DFT results

We ran GGA-PBEsol on magnesium-site lithium (LiMg) in magnesium sulfate (space group Pmn2₁, no. 31) (sublattice concentration 1/4) and found that its total spin magnetic moment of the cell is 0.996 Bohr magnetons and its maximum atom-resolved spin moment is 0.107 Bohr magnetons.
We ran v2-sregTM on neutral antisite ruthenium on the lanthanum sublattice (RuLa) in Ru₂LaSrGe₂ (space group P4mm, no. 99) (supercell size: 24 atoms) and found that its density of states within about 0.4 eV of the Fermi energy is 0.755 states/eV per atom.
We ran HSE on the (101) In₂Ni₄Sr surface (space group I4/mcm, no. 140) (8.3 Å thick film) and found that its calculated energy band gap is 0.0 eV.
When the (11-20) surface of Ga3NPSb (space group P3m1) (3.7 Å film) is calculated with GGA-PBEsol, the electron affinity is 3.6 eV.
When Mg2Pt3Al (space group Cmmm) is calculated with r²SCAN, the lattice parameter a is 4.129 Å, the unit-cell edge length b is 12.39 Å, the unit cell dimension c is 7.068 Å, the theoretical density is 12.14 g/cm3, the average nearest-neighbor distance ⟨dNN⟩ is 2.667 Å and the shortest interatomic distance is 2.623 Å.
We ran r²SCAN on arsenic-site bismuth (BiAs) in In₂CaAs₂O₇ (space group R32, no. 155) (sublattice concentration 1/6) and found that its calculated maximum bandgap in the neighbourhood of the Fermi energy is 3.183 eV and its calculated energy gap between occupied and unoccupied states is 3.183 eV.
We ran GGA-PBEsol on zinc-site silver (AgZn) (site 4 of 6) in Zn₃MgS₂Se₂ (space group P3m1, no. 156) (sublattice concentration 1/18) (remark: doubtful) and found that its total spin magnetic moment of the cell is 0.461 Bohr magnetons and its maximum atom-resolved spin moment is 0.064 Bohr magnetons.
When Y2LuScO6 (space group P-6m2) is calculated with GGA-PBEsol, the θD^el is 470.9 K.